Computed values

With PBEsol at r2SCAN's lattice, we obtain for As on Si's site next to interstitial C in diamond cubic Si (Fd-3m) (charge +1, C1 symmetry, local vibrational mode: the 2nd highest of 2, mainly a stretch of Si-C) a harmonic mode frequency ω (64-site supercell, Brillouin zone sampled at one point) of 880 cm-1. Calculations on the band of the twist of CH2 bonded to C and N (mixed with the rock of CH3 bonded to C; the lower in wavenumber of 2 such; one mode per cell) at the reacting site after the step O-H* + Hf(NEtMe)4 → O-Hf(NEtMe)3* + HNEtMe on α-cristobalite SiO2(101) with 4.9 single silanols per nm² (1.6 nm² cell) with r2SCAN+rVV10 (remark: such values missed their lab check in r2SCAN+rVV10; the product may have lower forms) yield a harmonic vibrational wavenumber ν̃ of 1290 cm-1.